First-principles data

Within LDA, the orthorhombic IrB(100) surface [Cmcm, No. 63] (film thickness 4.0 Å) is found to have a density of states within about 0.2 eV of the Fermi energy of 0.603 states/eV per atom.
Within r2SCAN+SOC, the tetragonal MgSnP(100) surface [P4/nmm, No. 129] (film thickness 13.1 Å) (remark: doubtful) is found to have a density of states within about 0.2 eV of the Fermi energy of 0.267 states/eV per atom.
Within r2SCAN, tetragonal ScMnGe [P4/nmm, No. 129] is found to have a density of states within about 0.2 eV of the Fermi energy of 0.490 states/eV per atom, a spin polarization near the Fermi level of -52.35 % and a maximum site-projected spin moment of 3.890 μB.
Within r2SCAN+D3(BJ), the (0001) surface of CuAl4 [R-3m] (11.1 Å film) is found to have a density of states within about 0.2 eV of the Fermi energy of 0.305 states/eV per atom.
Within HSE06, the monoclinic MnFe₄PtNi₂(010) surface [Cm, No. 8] (film thickness 5.4 Å) is found to have a density of states within about 0.2 eV of the Fermi energy of 0.212 states/eV per atom, a spin polarization near the Fermi level of 5.42 % and a maximum site-projected spin moment of 4.325 μB.
Pt3Se4Te2 [Cm] was studied in r2SCAN+D3(BJ)-ATM, where its density of states within about 0.2 eV of the Fermi energy equals 0.268 states/eV per atom.
SrSc4Ni5 [P4/mmm] was studied in WC, where its density of states within about 0.2 eV of the Fermi energy equals 0.641 states/eV per atom.
the rhombohedral Ir₃Zn₂(101̄1) surface [R3̄m, No. 166] (film thickness 9.4 Å) was studied in SOGGA, where its density of states within about 0.2 eV of the Fermi energy equals 0.918 states/eV per atom.
the tetragonal Ca₂Ag(100) surface [I4/mmm, No. 139] (film thickness 7.3 Å) was studied in r2SCAN+SOC (remark: doubtful), where its density of states within about 0.2 eV of the Fermi energy equals 0.895 states/eV per atom.
trigonal FeIr₂ [P3̄m1, No. 164] was studied in HSE06, where its density of states within about 0.2 eV of the Fermi energy equals 0.640 states/eV per atom, its spin polarization near the Fermi level equals -7.96 % and its maximum site-projected spin moment equals 3.429 μB.
Ba2RhPdGa [P4/nmm] was studied in PBEsol (remark: doubtful), where its density of states within about 0.2 eV of the Fermi energy equals 0.407 states/eV per atom.
Within r2SCAN, the orthorhombic Ba₃LaO₄(110) surface [Pmn2₁, No. 31] (film thickness 11.5 Å) is found to have a density of states within about 0.2 eV of the Fermi energy of 0.372 states/eV per atom.
tetragonal Ti₄Fe [I4/m, No. 87] was studied in LDA, where its density of states within about 0.2 eV of the Fermi energy equals 1.345 states/eV per atom.
Within r2SCAN+SOC, rhombohedral Pd₂Sn₄Sb [R3̄m, No. 166] is found to have a density of states within about 0.2 eV of the Fermi energy of 0.485 states/eV per atom.
Within r2SCAN, tetragonal RuPt₂Ni₂Al₅ [P4mm, No. 99] is found to have a density of states within about 0.2 eV of the Fermi energy of 0.357 states/eV per atom.
the tetragonal MgAu₂Bi(110) surface [P4/mmm, No. 123] (film thickness 9.7 Å) was studied in PBEsol, where its density of states within about 0.2 eV of the Fermi energy equals 0.335 states/eV per atom.
the rhombohedral LiRuO₃(112̄0) surface [R3̄c, No. 167] (film thickness 5.1 Å) was studied in r2SCAN, where its density of states within about 0.2 eV of the Fermi energy equals 0.582 states/eV per atom.
Within PBEsol, the hexagonal Zr₄GeC₂As(112̄0) surface [P6̄m2, No. 187] (film thickness 6.7 Å) is found to have a density of states within about 0.2 eV of the Fermi energy of 0.504 states/eV per atom.
An isolated sheet of monoclinic NbWS₃Se [P2₁/m, No. 11] (2-layer stack) was studied in MS1, where its density of states within about 0.2 eV of the Fermi energy equals 0.404 states/eV per atom.
A (101)-cut slab of ScAgAs₂ (film thickness ~11 Å, plane indexed on the ordered lattice, Cd replacing the outermost Ag atoms) was studied in HSE06 (remark: doubtful), where its density of states within about 0.2 eV of the Fermi energy equals 0.204 states/eV per atom.
Within LDA, La2InGa [P4/mmm] is found to have a density of states within about 0.2 eV of the Fermi energy of 0.668 states/eV per atom and a mean Fermi velocity ⟨v_F⟩ of 3.206 10⁵ m/s.
the orthorhombic BaCo₂Ga₅(100) surface [Immm, No. 71] (film thickness 10.1 Å) was studied in HSE06, where its density of states within about 0.2 eV of the Fermi energy equals 0.457 states/eV per atom.
The (100) surface of Ba2IrO4 [I4/mmm] (6.0 Å film) was studied in LDA, where its density of states within about 0.2 eV of the Fermi energy equals 0.815 states/eV per atom.
the tetragonal Y₅Ru₄Ga(101) surface [P4/mmm, No. 123] (film thickness 13.3 Å) was studied in GAM (remark: doubtful), where its density of states within about 0.2 eV of the Fermi energy equals 0.750 states/eV per atom.
Within optB88-vdW, the tetragonal Sc₃VRu₄(110) surface [P4/mmm, No. 123] (film thickness 10.9 Å) is found to have a density of states within about 0.2 eV of the Fermi energy of 0.653 states/eV per atom.
Within MVS, tetragonal YVGe [P4/nmm, No. 129] is found to have a density of states within about 0.2 eV of the Fermi energy of 1.125 states/eV per atom and a maximum site-projected spin moment of 0.004 μB.
Within r2SCAN, the tetragonal TaW₆(100) surface [I4/mmm, No. 139] (film thickness 6.3 Å) is found to have a density of states within about 0.2 eV of the Fermi energy of 0.825 states/eV per atom.
The (100) surface of BaAuIn2Si [I4mm] (4.6 Å film) was studied in HSE06, where its density of states within about 0.2 eV of the Fermi energy equals 0.440 states/eV per atom.
Within r2SCAN, orthorhombic HfPd₂Cu [Pmmn, No. 59] is found to have a density of states within about 0.2 eV of the Fermi energy of 0.385 states/eV per atom.
the monoclinic ZrNbNiP(010) surface [P2₁/m, No. 11] (film thickness 7.1 Å) was studied in r2SCAN+rVV10, where its density of states within about 0.2 eV of the Fermi energy equals 0.921 states/eV per atom.
the tetragonal Sc₂NbSi₂(100) surface [P4/mbm, No. 127] (film thickness 13.7 Å) was studied in r2SCAN, where its density of states within about 0.2 eV of the Fermi energy equals 0.929 states/eV per atom.
the tetragonal Mg₄La₅Al(110) surface [P4/mmm, No. 123] (film thickness 10.9 Å) was studied in HSE12s, where its density of states within about 0.2 eV of the Fermi energy equals 0.816 states/eV per atom.